Ba4Tl3InBi4 (Cm, no. 8) was studied in r²SCAN, where its mean bond length between the Bi site and its 7 nearest neighbours equals 3.388 Å.